Calculated properties

Formula, Space group, Theory, "Near-Fermi-level density of states (DOS, window half-width ≈ 0.2 eV) [states/eV per atom]"
LaMgPd, "P-62m, no. 189", LAK, 0.701